When CoCu (Fd-3m, #227) is calculated with PET-OMat-S (machine-learned potential), the formation energy is 0.13 eV/atom.